## SiO$_2$ on Si$_{0.75}$Ge$_{0.25}$(001) with the in-plane lattice parameter of the Si$_{0.75}$Ge$_{0.25}$ fixed to that of Si, Si dangling bond (backed by two Si and one Ge, a model of the Pb1 centre) near the interface, 1.0 Å into the Si0.75Ge0.25 from interface 1, total charge 0, reaction: Si• + H2S → Si-SH + H
LC-ωPBE + transition-state theory with a kT/h prefactor results
remark: one path at one site in one model; the bonds that change differ from those named; an end point may not be fully relaxed; not checked against measurements
base-10 logarithm of the zero-point-corrected forward rate in s⁻¹ at 125 °C: -6.2
base-10 logarithm of the zero-point-corrected forward rate in s⁻¹ at 400 °C: 1.8
log10 k$_r$ (s⁻¹, ZPE-corrected, T = 125 °C): 9.6
log10 k$_r$ (s⁻¹, ZPE-corrected, T = 400 °C): 11.2

## unsaturated bond on a Ge atom bonded to three O atoms, close to the interface of GeO$_2$ on Ge(001), 3.7 Å into the amorphous GeO2 from interface 2, total charge 0, reaction: Ge• + HF → Ge-F + H
r²SCAN + transition-state theory with a kT/h prefactor results
remark: one path at one site in one model; not checked against measurements
base-10 logarithm of the zero-point-corrected forward rate in s⁻¹ at 125 °C: -5.6
base-10 logarithm of the zero-point-corrected forward rate in s⁻¹ at 400 °C: 2.2
log10 k$_r$ (s⁻¹, ZPE-corrected, T = 125 °C): 7.8
log10 k$_r$ (s⁻¹, ZPE-corrected, T = 400 °C): 10.1

## unsaturated bond on a Si atom bonded to three O atoms, close to the interface of SiO$_2$ on Si(110), 4.3 Å into the amorphous SiO2 from interface 2, total charge 0, reaction: Si-H + HCl → Si-Cl + H2
HSE06 + transition-state theory with a kT/h prefactor results
remark: one path at one site in one model; the reactants have a lower arrangement; not checked against measurements
base-10 logarithm of the zero-point-corrected forward rate in s⁻¹ at 125 °C: 0.7
base-10 logarithm of the zero-point-corrected forward rate in s⁻¹ at 400 °C: 5.9

## O vacancy defect near the interface of an amorphous SiO$_2$ film with a β-Ga$_2$O$_3$($\bar{2}$01) substrate, 5.1 Å into the amorphous SiO2 from interface 1, total charge 0, reaction: Si-Si + H2 → Si-H + H-Si
RPBE + transition-state theory with a kT/h prefactor results
remark: one path at one site in one model; the reactants have a lower arrangement; not checked against measurements
base-10 logarithm of the zero-point-corrected forward rate in s⁻¹ at 125 °C: -7.4
base-10 logarithm of the zero-point-corrected forward rate in s⁻¹ at 400 °C: 1.2

## a regular C-O bond near the interface of SiO2 on 4H-SiC(1-100), 0.4 Å into the amorphous SiO2 from interface 1, total charge 0, reaction: C-O + H2 → C-H + H-O
HISS + transition-state theory with a kT/h prefactor results
remark: one path at one site in one model; may include a change elsewhere in the stack; not checked against measurements
base-10 logarithm of the zero-point-corrected forward rate in s⁻¹ at 125 °C: -22.6
base-10 logarithm of the zero-point-corrected forward rate in s⁻¹ at 400 °C: -7.9
log10 k$_r$ (s⁻¹, ZPE-corrected, T = 125 °C): -41.2
log10 k$_r$ (s⁻¹, ZPE-corrected, T = 400 °C): -18.9

## O vacancy near the amorphous La$_2$O$_3$/amorphous HfO$_2$ interface, 5.4 Å into the amorphous HfO2 from interface 1, total charge +1, reaction: H in the O vacancy → the vacancy + H on a nearby anion
HSE06 + transition-state theory with a kT/h prefactor results
remark: one path at one site in one model; a higher saddle may be missing; not checked against measurements
base-10 logarithm of the zero-point-corrected forward rate in s⁻¹ at 125 °C: -30.1
base-10 logarithm of the zero-point-corrected forward rate in s⁻¹ at 400 °C: -12.3
log10 k$_r$ (s⁻¹, ZPE-corrected, T = 125 °C): 4.6
log10 k$_r$ (s⁻¹, ZPE-corrected, T = 400 °C): 8.2

## unsaturated bond on a Si atom bonded to three other Si atoms, close to the interface of HfO$_2$ on Si(001), 0.7 Å into the Si from interface 2, the lower (001) face of Si against HfO2, total charge 0, reaction: Si-H → bare Si + H on a nearby anion
r²SCAN + transition-state theory with a kT/h prefactor results
remark: one path at one site in one model; the same calculation in HSE06 missed its lab check
base-10 logarithm of the zero-point-corrected forward rate in s⁻¹ at 125 °C: -1.3
base-10 logarithm of the zero-point-corrected forward rate in s⁻¹ at 400 °C: 4.7
log10 k$_r$ (s⁻¹, ZPE-corrected, T = 125 °C): 4.6
log10 k$_r$ (s⁻¹, ZPE-corrected, T = 400 °C): 8.2

## near-interfacial O vacancy in the Al$_2$O$_3$/In$_{0.5}$Ga$_{0.5}$As(001) heterostructure (As-terminated substrate), 5.2 Å into the amorphous Al2O3 from interface 1, the upper As-terminated (001) face of In0.5Ga0.5As against Al2O3, total charge 0, reaction: the O vacancy + H2 → 2 H on its cations
RPBE + transition-state theory with a kT/h prefactor results
remark: one path at one site in one model; not checked against measurements
base-10 logarithm of the zero-point-corrected forward rate in s⁻¹ at 125 °C: 7.4
base-10 logarithm of the zero-point-corrected forward rate in s⁻¹ at 400 °C: 9.9
log10 k$_r$ (s⁻¹, ZPE-corrected, T = 125 °C): -6.0
log10 k$_r$ (s⁻¹, ZPE-corrected, T = 400 °C): 2.0

## O vacancy near the amorphous Hf$_{0.5}$Zr$_{0.5}$O$_2$/amorphous SiO$_2$ interface, 1.9 Å into the amorphous SiO2 from interface 1, total charge 0, reaction: Si-Si + H2 → Si-H + H-Si
HSE06 + transition-state theory with a kT/h prefactor results
remark: one path at one site in one model; may include a change elsewhere in the stack; not checked against measurements
base-10 logarithm of the zero-point-corrected forward rate in s⁻¹ at 125 °C: -22.3
base-10 logarithm of the zero-point-corrected forward rate in s⁻¹ at 400 °C: -7.7
log10 k$_r$ (s⁻¹, ZPE-corrected, T = 125 °C): -13.2
log10 k$_r$ (s⁻¹, ZPE-corrected, T = 400 °C): -2.3

## oxygen vacancy (V_O) in the vicinity of the HfO$_2$/Ge(001) interface, 0.4 Å into the amorphous HfO2 from interface 1, the upper (001) face of Ge against HfO2, total charge 0, reaction: the O vacancy + H2 → 2 H on its cations
HISS + transition-state theory with a kT/h prefactor results
remark: one path at one site in one model; the bonds that change differ from those named; not checked against measurements
base-10 logarithm of the zero-point-corrected forward rate in s⁻¹ at 125 °C: -8.4
base-10 logarithm of the zero-point-corrected forward rate in s⁻¹ at 400 °C: 0.5
log10 k$_r$ (s⁻¹, ZPE-corrected, T = 125 °C): -14.1
log10 k$_r$ (s⁻¹, ZPE-corrected, T = 400 °C): -2.8

## silicon dangling bond with O_2Ge back-bonds near the interface of a SiO$_2$ layer on Ge(001), 1.1 Å into the amorphous SiO2 from interface 2, total charge 0, reaction: Si• + HCl → Si-Cl + H
LC-ωPBE + transition-state theory with a kT/h prefactor results
remark: one path at one site in one model; not checked against measurements
base-10 logarithm of the zero-point-corrected forward rate in s⁻¹ at 125 °C: 10.1
base-10 logarithm of the zero-point-corrected forward rate in s⁻¹ at 400 °C: 11.5

## a Si dangling bond (backed by two Si and one O) near the interface of HfO2/SiO2 on Si(001) (model 2), 0.5 Å into the Si from interface 1, the upper (001) face of Si against SiO2, total charge 0, reaction: Si• + HCl → Si-Cl + H
HSE06 + transition-state theory with a kT/h prefactor results
remark: one path at one site in one model; not checked against measurements
base-10 logarithm of the zero-point-corrected forward rate in s⁻¹ at 125 °C: 7.3
base-10 logarithm of the zero-point-corrected forward rate in s⁻¹ at 400 °C: 9.9
log10 k$_r$ (s⁻¹, ZPE-corrected, T = 125 °C): 6.5
log10 k$_r$ (s⁻¹, ZPE-corrected, T = 400 °C): 9.4

## near-interface Ge dangling-bond defect backed by one Ge and two Si at SiO$_2$ on relaxed Si$_{0.25}$Ge$_{0.75}$(001), 1.4 Å into the Si0.25Ge0.75 from interface 1, total charge 0, reaction: Ge-H → bare Ge + H in a nearby bond
HSE06 + transition-state theory with a kT/h prefactor results
remark: one path at one site in one model; more than one step, with one saddle converged; this method missed its lab check
base-10 logarithm of the zero-point-corrected forward rate in s⁻¹ at 125 °C: -14.3
base-10 logarithm of the zero-point-corrected forward rate in s⁻¹ at 400 °C: -3.0
log10 k$_r$ (s⁻¹, ZPE-corrected, T = 125 °C): 5.5
log10 k$_r$ (s⁻¹, ZPE-corrected, T = 400 °C): 8.8

## regular gallium–oxygen bond near the interface of Al$_2$O$_3$ on GaN(0001), 0.1 Å into the amorphous Al2O3 from interface 1, the Ga face, (0001), of GaN against Al2O3, total charge 0, reaction: among the atoms of Ga-O + HF, a step that breaks Ga-O, Al-F, O-H and Al-F and forms Ga-F, O-H, O-Al and O-Al
r²SCAN+rVV10 + transition-state theory with a kT/h prefactor results
remark: one path at one site in one model; a more direct path may be much lower; not checked against measurements
base-10 logarithm of the zero-point-corrected forward rate in s⁻¹ at 125 °C: -11.4
base-10 logarithm of the zero-point-corrected forward rate in s⁻¹ at 400 °C: -1.2
log10 k$_r$ (s⁻¹, ZPE-corrected, T = 125 °C): 5.5
log10 k$_r$ (s⁻¹, ZPE-corrected, T = 400 °C): 8.8

## N dangling bond (backed by two Ga and one Al) near the interface of Si$_3$N$_4$ on the polar faces of Al$_{0.25}$Ga$_{0.75}$N, 0.9 Å into the Al0.25Ga0.75N from interface 2, the N face, (000-1), of Al0.25Ga0.75N against Si3N4, total charge +1, reaction: N-H + H on an anion → bare N + H2
HISS + transition-state theory with a kT/h prefactor results
remark: one path at one site in one model; a lower spin state wasn't relaxed; not checked against measurements
base-10 logarithm of the zero-point-corrected forward rate in s⁻¹ at 125 °C: -60.0
base-10 logarithm of the zero-point-corrected forward rate in s⁻¹ at 400 °C: -30.0

## O vacancy near the o-HfO$_2$(100)/a-SiO$_2$ interface, 5.8 Å into the orthorhombic HfO2 from interface 1, total charge +1, reaction: H in the O vacancy → the vacancy + H on a nearby anion
HISS + transition-state theory with a kT/h prefactor results
remark: one path at one site in one model; not checked against measurements
base-10 logarithm of the zero-point-corrected forward rate in s⁻¹ at 125 °C: -26.2
base-10 logarithm of the zero-point-corrected forward rate in s⁻¹ at 400 °C: -10.0

## a regular O atom near the interface of amorphous SiO2 on rutile SnO2(101), 0.8 Å into the amorphous SiO2 from interface 1, total charge +1, reaction: O-H → H on another O, sought towards the channel's middle
HISS + transition-state theory with a kT/h prefactor results
remark: one path at one site in one model; a route with other bond changes is lower; not checked against measurements
base-10 logarithm of the zero-point-corrected forward rate in s⁻¹ at 125 °C: -8.4
base-10 logarithm of the zero-point-corrected forward rate in s⁻¹ at 400 °C: 0.5
log10 k$_r$ (s⁻¹, ZPE-corrected, T = 125 °C): 1.2
log10 k$_r$ (s⁻¹, ZPE-corrected, T = 400 °C): 6.2

## near-interface Ga dangling bond with three N back-bonds at SiO$_2$ on both polar faces of Al$_{0.25}$Ga$_{0.75}$N, 0.6 Å into the Al0.25Ga0.75N from interface 1, the metal face, (0001), of Al0.25Ga0.75N against SiO2, total charge 0, reaction: Ga-F + H2O → Ga-OH + HF
r²SCAN + transition-state theory with a kT/h prefactor results
remark: one path at one site in one model; not checked against measurements
base-10 logarithm of the zero-point-corrected forward rate in s⁻¹ at 125 °C: -1.5
base-10 logarithm of the zero-point-corrected forward rate in s⁻¹ at 400 °C: 4.6

## a regular Si-O bond near the interface of SiO2 on the polar faces of GaN, 1.3 Å into the amorphous SiO2 from interface 1, the Ga face, (0001), of GaN against SiO2, total charge 0, reaction: among the atoms of Si-O + HCl, a step that breaks O-H and forms O-H
r²SCAN+rVV10 + transition-state theory with a kT/h prefactor results
remark: one path at one site in one model; a more direct path may be much lower; not checked against measurements
base-10 logarithm of the zero-point-corrected forward rate in s⁻¹ at 125 °C: 1.0
base-10 logarithm of the zero-point-corrected forward rate in s⁻¹ at 400 °C: 6.1
log10 k$_r$ (s⁻¹, ZPE-corrected, T = 125 °C): -1.6
log10 k$_r$ (s⁻¹, ZPE-corrected, T = 400 °C): 4.6

## a C dangling bond (backed by three Si) near the interface of Al2O3 on 4H-SiC(0001), 0.9 Å into the 4H-SiC from interface 2, the C face, (000-1), of 4H-SiC against Al2O3, total charge 0, reaction: C-H + H′2 → C-H′ + HH′
HSE06 + transition-state theory with a kT/h prefactor results
remark: one path at one site in one model; more than one step, with one saddle converged; this method missed its lab check
base-10 logarithm of the zero-point-corrected forward rate in s⁻¹ at 125 °C: -4.6
base-10 logarithm of the zero-point-corrected forward rate in s⁻¹ at 400 °C: 2.8
log10 k$_r$ (s⁻¹, ZPE-corrected, T = 125 °C): -4.5
log10 k$_r$ (s⁻¹, ZPE-corrected, T = 400 °C): 2.8

## unsaturated Si bond on an Si atom bonded to one Ge, one O and one Si near the interface of HfO$_2$/SiO$_2$ on Si$_{0.5}$Ge$_{0.5}$(001) with the in-plane lattice constant of Si, 0.7 Å into the Si0.5Ge0.5 from interface 1, the upper (001) face of Si0.5Ge0.5 against SiO2, total charge 0, reaction: Si• + NH3 → Si-NH2 + H
HISS + transition-state theory with a kT/h prefactor results
remark: one path at one site in one model; the molecule starts bonded to another atom; the released atom ends up bonded, not free; more than one step, with one saddle converged; not checked against measurements
base-10 logarithm of the zero-point-corrected forward rate in s⁻¹ at 125 °C: -22.6
base-10 logarithm of the zero-point-corrected forward rate in s⁻¹ at 400 °C: -7.9

## arsenic dangling bond with two Ga back-bond neighbors near the interface between Al$_2$O$_3$ and As-terminated GaAs(001), 0.7 Å into the GaAs from interface 1, the upper As-terminated (001) face of GaAs against Al2O3, total charge 0, reaction: As-H + H′2 → As-H′ + HH′
RPBE + transition-state theory with a kT/h prefactor results
remark: one path at one site in one model; an end point may not be fully relaxed; more than one step, with one saddle converged; not checked against measurements
base-10 logarithm of the zero-point-corrected forward rate in s⁻¹ at 125 °C: 5.3
base-10 logarithm of the zero-point-corrected forward rate in s⁻¹ at 400 °C: 8.7

## regular aluminum–oxygen bond near the interface of Al$_2$SiO$_5$ on GaN(0001), 1.4 Å into the amorphous Al2SiO5 from interface 1, the Ga face, (0001), of GaN against Al2SiO5, total charge 0, reaction: Al-O + H2 → Al-H + H-O
RPBE + transition-state theory with a kT/h prefactor results
remark: one path at one site in one model; the bonds that change differ from those named; not checked against measurements
base-10 logarithm of the zero-point-corrected forward rate in s⁻¹ at 125 °C: -17.7
base-10 logarithm of the zero-point-corrected forward rate in s⁻¹ at 400 °C: -5.0
log10 k$_r$ (s⁻¹, ZPE-corrected, T = 125 °C): 8.5
log10 k$_r$ (s⁻¹, ZPE-corrected, T = 400 °C): 10.6

## oxygen vacancy near the interface between a HfO$_2$/SiO$_2$ stack and Si$_{0.75}$Ge$_{0.25}$(001) strained to the silicon lattice, 1.2 Å into the amorphous SiO2 from interface 1, the upper (001) face of Si0.75Ge0.25 against SiO2, total charge 0, reaction: Si-Si + HF → Si-F + H-Si
r²SCAN + transition-state theory with a kT/h prefactor results
remark: one path at one site in one model; may include a change elsewhere in the stack; not checked against measurements
base-10 logarithm of the zero-point-corrected forward rate in s⁻¹ at 125 °C: 2.7
base-10 logarithm of the zero-point-corrected forward rate in s⁻¹ at 400 °C: 7.1
log10 k$_r$ (s⁻¹, ZPE-corrected, T = 125 °C): -27.9
log10 k$_r$ (s⁻¹, ZPE-corrected, T = 400 °C): -11.0